## monoclinic Au1 In1 (space group P2_1/m, no. 11), neutral Au-on-In antisite (Au(In)), 24-site supercell, μ_Au at the Au-rich limit
DFT-PBEsol results
remark: doubtful: it relaxed to a cell whose proportions differ from the given one's by over 8%
defect formation enthalpy ΔHf: 0.37 eV

## tetragonal Al2 Nb1 Ni1(100) surface (space group I-4m2, no. 119), 7.5 Å thick film
DFT (LDA) results
density of electronic states g(E) within roughly 0.2 eV on either side of the Fermi level: 0.894 states/eV per atom

## CuAl2-type FeGe2(100) surface, 11.6 Å thick film
DFT-r2SCAN results
density of electronic states g(E) within roughly 0.2 eV on either side of the Fermi level: 0.458 states/eV per atom
electron spin polarization in an energy window around EF: -16.88 %
largest local magnetic moment (spin contribution): 2.239 μB

## tetragonal Au5 In1 Y4(110) surface (space group P4/mmm, no. 123), 5.0 Å thick film
DFT-r2SCAN results
surface energy per unit area: 0.92 J m-2

## rhombohedral Ag3 Cu1(10-10) surface (space group R-3m, no. 166), 8.1 Å thick film
PET-OMat-S (machine-learned potential) results
surface energy per unit area: 0.84 J m-2

## monoclinic Co1 Ta5(100) surface (space group C2/m, no. 12), 14.4 Å thick film
DFT-r2SCAN results
remark: doubtful: the cells may be in different spin or electronic states, so their differences needn't come from the stated change
density of electronic states g(E) within roughly 0.2 eV on either side of the Fermi level: 0.963 states/eV per atom

## hexagonal LiO (space group P63/mmc), K substituting for Li (site 2 of 2), 1 in 16
DFT-HSE06 results
substitutional energy: 4.12 eV

## triclinic O4 Ti1 V1 (space group P-1, no. 2), substitutional S on the O site (S(O)) (site 3 of 4), 1 out of 24
HISS results
computed E_LUMO − E_HOMO: 3.431 eV
total magnetization of the cell: 6 μB
largest local magnetic moment (spin contribution): 0.809 μB

## wurtzite GaP (space group P6_3mc, no. 186), substitutional Re on the Ga site (Re(Ga)), dopant: Re, 5.56%
DFT-r2SCAN results
length of lattice vector a: 3.839 Å
length of lattice vector c: 6.336 Å
doped-site bond distance d_avg, averaged over the 4 nearest neighbours: 2.301 Å
volumetric strain based on volume per atom: -0.035 %

## Hf4GaSi (space group I422)
WC results
density of electronic states g(E) within roughly 0.4 eV on either side of the Fermi level: 0.784 states/eV per atom

## orthorhombic Cr1 Mg3 N4 (space group Pmn2_1, no. 31), substitutional C on the N site (C(N)) (site 2 of 3), 1 out of 16
PET-OMat-S (machine-learned potential) results
substitutional energy: 3.69 eV

## monoclinic O13 Ta3 V3 (space group Cm, no. 8), substitutional N on the O site (N(O)) (site 12 of 13), 1 out of 26
DFT-PBEsol results
remark: doubtful: it relaxed to a cell whose proportions differ from the given one's by over 8%
substitutional energy: 2.84 eV

## rock-salt CdSe, substitutional As on the Se site (As(Se)), 1 out of 27
DFT (LDA) results
remark: doubtful: it includes the strain energy of another functional's geometry
substitutional energy: 1.44 eV

## Heusler ScPd2Al (space group Fm-3m), Si substituting for Al, 1 in 8
mBEEF results
remark: doubtful: it includes the strain energy of another functional's geometry
substitutional energy: 0.94 eV

## rhombohedral Mo1 Ta6 (space group R-3m, no. 166), substitutional Zr on the Ta site (Zr(Ta)) (next to 3 Mo and 11 Ta), 1 out of 24
DFT-HSE06 results
density of electronic states g(E) within roughly 0.4 eV on either side of the Fermi level: 0.930 states/eV per atom

## rhombohedral O12 Sc6 Ta1(10-11) surface (space group R-3, no. 148), 11.8 Å thick film
GAM results
remark: doubtful: it includes the strain energy of another functional's geometry
surface energy per unit area: 1.11 J m-2